Simulation summary

HISS run on N vacancy near the interface of SiO2 on polar GaN surfaces, 1.3 Å into the GaN from interface 1, the Ga face, (0001), of GaN against SiO2, total charge +2, reaction: H in the N vacancy → the vacancy + H on a nearby anion (remark: one path at one site in one model; not checked against measurements) finished: Ea (forward) = 1.48 eV, reverse reaction barrier = 1.89 eV, ΔE_rxn = -0.41 eV
r2SCAN+rVV10 run on a-SiBCN containing 8 at.% H (Si28B24N54C8H10 cell), reaction B-C + HF → B-F + H-C of one molecule with one B-C bond, at one 1.64 Å bond picked for a low product, with the attacked B bonded to 1 N and 2 C, and the leaving C to 2 B and 2 Si at angles of 91°, 117° and 121° to the bond (remark: the glass is a bond-switching model; this glass's gap and easiest reactions may be those of defects; the molecule splits at another bond first) finished: ZPE(products) − ZPE(free reactant molecule) − ZPE(empty glass) = 0.14 eV
PBEsol ΔSCF on r2SCAN+rVV10 geometries run on α-cristobalite SiO2(101) slab with single (Q3) silanols at a coverage of 4.9 nm⁻², Mo atom (in Cl2H2MoO2; bonded to 2 O and 2 Cl, and to O of the surface) of the adsorbed product of the step O-MoCl3(OH)* + H2O → O-MoCl2(OH)2* + HCl (earlier: MoCl5 binds at O-H and loses Cl as HCl, then H2O replaces the grafted group's Cl with OH, releasing HCl), at a coverage of 0.61/nm² (remark: its lab check passed, but had no case like this; its calibration, in a metal, may not carry over; the product may have lower forms; about the mean of a spin-split line; functionals disagree widely; less sure for a transition metal in a compound) finished: binding energy Eb of the molybdenum 3d5/2 level with respect to the vacuum level of the surface without adsorbates (calibrated to one measured line) = 237.92 eV
LAK on r2SCAN geometries run on low-density a-InGaZnO4 (ρ = 4.75 g/cm³), In atom (neighbours O at 1.99, 2.03, 2.07 and 2.15 Å; nearest metal Ga at 2.90 Å; 4.58 Å from the defect) at an O vacancy (charge +1; the missing O was bonded to 1 In, 1 Ga and 1 Zn; nearest metals Zn at 1.9 Å, In at 2.1 Å, Ga at 2.1 Å, Ga at 3.1 Å and Zn at 3.7 Å) (remark: a learned potential made the glass; this form is never the stable one in HSE06) finished: s-orbital spin population in the atom's PAW sphere = 0.001 electrons, np↑ − np↓ within the atomic PAW sphere = 0.001 electrons, spin-up minus spin-down d occupation in the atom's PAW sphere = 0.001 electrons
r2SCAN run on 4H-SiC (No. 186), Mg_{Si}, 4H phase, silicon k position, net charge -2 on the defect finished: Mg–C distance to the 3 nearest C neighbors = 2.07 angstrom, harmonic magnesium–carbon stretch constant for the 3 closest carbon atoms = 7.4 eV/Å², 4th shortest Mg–C interatomic distance = 2.10 angstrom, Mg–C stretching force constant for the 4th nearest C atom = 6.7 eV/Å²
PW6B95-D3(BJ)//ωB97X-D3(BJ) run on the reactant complex of the gas-phase protolysis TiBr4 + HCOOH → Ti(HCOO)Br3 + HBr, singlet (remark: not checked against measurements) finished: enthalpy minus the summed enthalpies of the isolated reactants, all at 298 K = -32.9 kJ mol⁻¹
CCSD(T)//ωB97X-D3(BJ) run on the gas-phase ion-pair formation e⁻ + CHF2OCH3 → CH3OCHF⁺ + F⁻ + e⁻, parent molecule: difluoromethyl methyl ether (remark: not checked against measurements) finished: thermodynamic threshold (T = 0 K) = 8.79 eV
LAK ΔSCF on r2SCAN geometries run on a-In–Ga–Zn–O with cation ratio In:Ga:Zn = 3:1:1, O atom (neighbours Ga at 1.86 Å (which has 4 O), Zn at 1.96 Å (3 O), Zn at 2.08 Å (4 O), In at 2.16 Å (5 O); 2.44 Å from the defect) at an O vacancy holding two H (charge 0; as two H on metals; the missing O was bonded to 2 In and 2 Zn; nearest metals Zn at 1.9 Å, In at 2.2 Å, Zn at 2.5 Å, In at 2.5 Å and Zn at 3.0 Å) (remark: not checked against measurements; a learned potential made the glass) finished: O 1s chemical shift in binding energy, referenced to the average of all O sites in the defect-free film = 0.82 eV
transition-state theory on rev-vdW-DF2//r2SCAN+rVV10 run on otherwise clean Si(001)-2×1, with its top layer of Ge, reaction SiHCl2* → SiCl2* + H* (decomposition of an adsorbed fragment; the group's H moves to a surface Ge atom that is two bonds from its site, and its Si atom bonds to a surface Ge atom that is three or more bonds from its site) at the two atoms of one dimer (Ge-SiHCl2 and Ge-H), 2.36 nm² cell (remark: r2SCAN+rVV10 missed its lab check on barriers; a bare dimer is flat rather than buckled in some state; a lower path may exist; a spin crossing wasn't calculated; its electronic state is in doubt) finished: common logarithm of the reaction rate constant over the barrier (s⁻¹) at T = 400 °C = 1.2, common logarithm of the reaction rate constant over the barrier (s⁻¹) at T = 600 °C = 3.8, common logarithm of the reaction rate constant over the barrier (s⁻¹) at T = 800 °C = 5.5, common logarithm of the reaction rate constant over the barrier (s⁻¹) at T = 1000 °C = 6.6
r2SCAN+rVV10 run on the 180° domain wall on (010) in polar orthorhombic (Pca21) HfO2, with the tetragonal pattern reversed and the polar layers in register, which is locally Pbca, strained across the polar axis by 0% along a and +1.5% along b (remark: not checked against measurements) finished: γDW = -23.4 mJ/m², energy barrier for collective wall migration by one step (O remains in its cation tetrahedron) = 612.5 mJ/m², zero-barrier field for whole-wall motion (T = 0 K, oxygen remaining in its tetrahedral cation cage) = 42 MV/cm, polarization discontinuity across the wall, O retained in its cation tetrahedron = 103.8 μC/cm², expansion across the domain wall = -3 pm
RPBE ΔSCF on r2SCAN+rVV10 geometries run on adsorbate-free Ru(0001), surface Ru atom (bonded to 9 Ru, and to C of the adsorbate; level with the adsorbate-free surface's top heavy atom) beside intact adsorbed HfCp2Me2, at a coverage of 0.99/nm² (remark: its lab check passed, but had no case like this; at best metastable, as a reacted form is lower) finished: EB(Ru 3d5/2) (EF = 0, calibrated to one experimental line) = 279.73 eV, Ru 3d5/2 binding energy shift relative to the substrate peak = -0.27 eV
ωB97M-V//ωB97X-D3(BJ) run on gaseous Si(tBu)F3, name: (tert-butyl)trifluorosilane (remark: not checked against measurements) finished: vertical ionisation energy (VIE) = 10.91 eV, IP_ad = 9.86 eV